scalar-relativistic Hartree-Fock run on two-atom system of uncharged F and La in free space, lowest state found, impact parameter b = 0, vs. E_cm (remark: not checked against measurements) finished: distance of closest approach at 1000 eV = 0.4931 Å
PBE0-D3(BJ) run on gaseous AuCl(C2H4) finished: electric dipole moment = 5.71 D, HOMO level = -7.57 eV, computed ΔE_HOMO-LUMO = 5.75 eV, zero-point vibrational energy = 145.3 kJ/mol, S° at T = 298 K = 323 J/(mol K), harmonic IR peak position of the most intense band = 365 cm⁻¹
r²SCAN on r²SCAN+rVV10 geometries run on β-Si3N4(0001) (6.0 NH2/nm², 6.0 NH/nm²), surface N atom (bonded to 2 H, and to O of the adsorbate; 1.1 Å above the adsorbate-free surface's top heavy atom) beside reacted O3 (split into O2 (on Si) and H2NO (with NH2 from the slab, with no bond to the surface)), coverage = 0.67/nm2 (remark: other products may be lower) finished: atoms-in-molecules (AIM) charge on N in the ground state = -0.40 e
PBEsol on r²SCAN geometries run on single interstitial W atom in a-Ti42C17N41, initially placed in the largest voids and relaxed, averaged over sites (remark: the same calculation in r2SCAN missed its lab check; a learned potential made the glass; the glass settled further at some sites; single hops understate the barrier to diffusion) finished: E_m of the easiest single hop = 1.25 eV, insertion energy at the transition state of the easiest hop, with respect to bulk W = 1.69 eV
transition-state theory on rev-vdW-DF2//r²SCAN+rVV10 run on (100) germanium with a 2×1 dimer reconstruction and every dimer atom singly F-terminated, etch step (*Ge)2GeF2 + HF(g) → (*Ge)GeF3 + *GeH (HF breaking the Ge-Ge back bond; once the site has reacted with 1 F2), simulation cell of 1.28 nm² (remark: r2SCAN+rVV10 missed its lab check on barriers) finished: base-10 logarithm of the reaction rate in s⁻¹ per unoccupied site, starting from the gaseous reactant at 1 Torr and 25 °C = -14.3, base-10 logarithm of the reaction rate in s⁻¹ per unoccupied site, starting from the gaseous reactant at 1 Torr and 250 °C = -6.7, base-10 logarithm of the reaction rate in s⁻¹ per unoccupied site, starting from the gaseous reactant at 1 Torr and 600 °C = -2.5, log10 of the rate constant in s⁻¹ for passage from the adsorbed state through the TS at 25 °C = -11.5, log10 of the rate constant in s⁻¹ for passage from the adsorbed state through the TS at 250 °C = -0.9, log10 of the rate constant in s⁻¹ for passage from the adsorbed state through the TS at 600 °C = 4.8
LAK + Boltzmann transport with a constant mean free path run on A15 GeMo3, cell and coordinates from the r²SCAN meta-GGA (remark: the same calculation in r2SCAN missed its lab check; the mean Hall coefficient's sign depends on the scattering that is assumed) finished: ordinary low-field Hall coefficient R_H at 295 K (negative for electrons) = -0.426 ×10⁻¹⁰ m³/C
r²SCAN+rVV10//rev-vdW-DF2 run on surface reaction RuH(PF2)(PF3)2_ads → RuH(PF3)2_ads + PF2_ads over Ru(0001) (remark: the same calculation in rev-vdW-DF2 missed its lab check; the saddle has no imaginary mode on a rigid slab; an earlier saddle may be higher) finished: transition-state energy relative to the adsorbed reactant = 0.72 eV
ωB97M-V//ωB97X-D3(BJ) run on gas-phase dissociation ZrPhCl3⁻ → ZrPhCl2 + Cl⁻ (remark: not checked against measurements) finished: dissociation energy at 0 K = 2.97 eV